Task: estimate the LDA result for a (110)-oriented cubic AlIrMn2 surface (F-43m) (slab thickness = 6.2 Å).
Answer: DOS within ~0.2 eV of EF 0.977 states/eV per atom, spin polarisation of the electronic states near the Fermi level -20.44 % and highest spin magnetic moment among all atomic sites 3.879 μB

Q: What does r2SCAN give for the (001) surface of HfTiBi (Pnma) (9.1 Å film)?
A: The DOS within ~0.2 eV of EF is 0.925 states/eV per atom.

Q: What does r2SCAN give for the (001) surface of Sc3Ag2Ga4 (C2/m) (7.3 Å film)?
A: The DOS within ~0.2 eV of EF is 0.637 states/eV per atom.

Task: estimate the SCAN+rVV10 result for monoclinic W2Ti2C3 (C2/m).
Answer: DOS within ~0.2 eV of EF 0.327 states/eV per atom

Task: estimate the MS1 result for monoclinic Sn2Ag3Au4 (C2/m).
Answer: DOS within ~0.2 eV of EF 0.242 states/eV per atom

Q: What does rMGGAC give for orthorhombic GaPd2Sr2 (Immm)?
A: The DOS within ~0.2 eV of EF is 0.490 states/eV per atom.

Q: What does r2SCAN give for a (110)-oriented monoclinic Bi3Ca2 surface (C2/m) (slab thickness = 12.0 Å)?
A: The DOS within ~0.2 eV of EF is 0.457 states/eV per atom.

Task: estimate the BEEF-vdW result for a (010)-oriented orthorhombic RuTaSi surface (Pnma) (slab thickness = 3.8 Å).
Answer: DOS within ~0.2 eV of EF 0.834 states/eV per atom